| Formula | Symmetry | System | measured | Functional | Remark | Result |
|---|---|---|---|---|---|---|
| AlGaS$_{2}$Te | No. 25 | 2/2 superlattice | - | TASK | - | orientationally averaged effective hole mass (harmonic average) 2.196 mₑ; 50th-percentile optical transition energy 7.149 eV |
| CoSi | Pnma | - | CoSi (FeSi type, P213): formation enthalpy -24 kcal/mol, or -0.52 eV/atom | MACE-MPA-0 (machine-learned potential) | - | formation energy per atom -0.52 eV per atom |
| Sr4RhAu | P4/mmm | 1 + 1 superlattice | - | MS-B86bl | - | density of states N(E) averaged over approximately E$_{F}$ ± 0.4 eV 0.408 states/eV per atom |
| tetragonal bismuth oxybromide | - | - | formation enthalpy -297 kJ/mol, or -1.03 eV/atom | OFR2 | doubtful: it includes the strain energy of another functional's geometry | formation energy per atom -1.29 eV per atom |